Within r2SCAN, trigonal GeIn2Mn2 (P-3m1) is found to have a net magnetization of 0.00 μ_B/atom.